Within r2SCAN+rVV10, Ti3ScSe6S2 [P-3m1] is found to have a K0 of 41 GPa.
Within r2SCAN+rVV10, Zn3Mn2Sb4 [P21] is found to have a theoretical band gap of 0.00 eV.
ZnPd3Fe2 [Cmmm] was studied in r2SCAN, where its formation energy equals -0.23 eV atom⁻¹.
TaGe9 [I-4] was studied in r2SCAN, where its formation energy equals 0.29 eV atom⁻¹.
P2O5 [C2] was studied in r2SCAN, where its volumetric mass density equals 2.71 g/cm3, its energy relative to competing phases equals 40 meV atom⁻¹ and its cohesive energy equals 5.05 eV atom⁻¹. When P4O10 (amorphous) is measured, the cohesive energy is 1626.8 kcal/mol (atomization enthalpy at 298 K, thermochemical enthalpies). When P4O10 (phase not stated) is measured, the density is 2300 kg/m³ (298 K).
Within r2SCAN+U, MnTiIrO6 [P-31m] is found to have a maximum on-site magnetic moment of 2.78 Bohr magnetons, a magnetic polarization J of 0.00 T, an unsigned degree of spin polarisation at EF of 0.00 % and an energy of the lowest non-ferromagnetic order relative to the ferromagnetic state of -9 meV per magnetic atom.
Within r2SCAN, Lu2FeRuC2 [Pmmm] is found to have a net magnetization of 0.00 μB per atom.
Within r2SCAN+U, V5Na3O12 [P-1] is found to have a maximum on-site magnetic moment of 1.47 Bohr magnetons, a magnetic polarization J of 0.20 T and an energy of the lowest non-ferromagnetic order relative to the ferromagnetic state of 1 meV per magnetic atom.
BaCr2O4 [Fd-3m] was studied in r2SCAN, where its volumetric mass density equals 5.46 g/cm3, its energy relative to competing phases equals 218 meV atom⁻¹ and its cohesive energy equals 5.31 eV atom⁻¹. In experiments on BaCr2O4 (orthorhombic), the density is 4.9 g/cm³.
TiGd2O5 [Pnma] was studied in r2SCAN, where its energy gain of the most stable altermagnetic configuration over the lowest non-altermagnetic one equals -0.7 meV per magnetic atom.
Within r2SCAN+rVV10, AgTaSb2Te6 [P1] is found to have an atomic volume of 29.6 Å³/atom.
V3BiO6 [Pna21] was studied in r2SCAN+U+rVV10, where its theoretical Eg^dir equals 1.01 eV.
Within r2SCAN+rVV10, CrGa2ScSe6 [Pmn21] (remark: the magnetic order is undecided) is found to have a maximum on-site magnetic moment of 2.94 Bohr magnetons, a magnetic polarization J of 0.00 T and an energy of the lowest non-ferromagnetic order relative to the ferromagnetic state of 0.0 meV per magnetic atom.
BiOS [P2] was studied in r2SCAN+rVV10, where its formation energy equals -0.97 eV atom⁻¹.
Within r2SCAN, a (10-12)-oriented surface of pentanickel tetraphosphide (Ni5P4) [P3m1] (treated as non-magnetic) (remark: perhaps lowered by a distortion) is found to have a surface energy γ of 0.82 J/m².
CoSi2Bi [P-3m1] was studied in r2SCAN+rVV10, where its net magnetization equals 0.00 μB per atom.
SbAsS3 [P21/c] (reaction: uptake_O2) was studied in the RPA on a reaction (on r2SCAN's orbitals), where its RPA energy released on O2 uptake equals 3.78 eV per molecule.
Within r2SCAN, RuAl5O9 [P321] is found to have a theoretical Eg^dir of 1.01 eV.
Within r2SCAN, a (101)-oriented surface of AlFeMn2Ti2 [Cmcm] is found to have a surface energy γ of 1.97 J/m².
Within r2SCAN+U, the (0001) surface of MnFe6In4SnO18 [P312] (remark: may be polar) is found to have a surface energy γ of 1.02 J/m².
ZrGa2AgO6 [P21/c] was studied in r2SCAN, where its formation energy equals -2.04 eV atom⁻¹.
Within r2SCAN, TiHf5C5 [C2/m] is found to have a shear modulus of 156 GPa and a modulus of elasticity of 378 GPa.
dimanganese nitride (Mn2N) [I41/amd] was studied in r2SCAN, where its maximum on-site magnetic moment equals 3.26 Bohr magnetons, its magnetic polarization J equals 0.00 T, its unsigned degree of spin polarisation at EF equals 0.00 % and its energy of the lowest non-ferromagnetic order relative to the ferromagnetic state equals -170 meV per magnetic atom. In the lab, Mn2N (orthorhombic, Pbcn) shows an ordered moment of 1.6 μB (for Mn, 120 K).
Pr2B4O8ICl [P-1] was studied in HSE06 (remark: 4f levels left out), where its theoretical band gap equals 3.82 eV.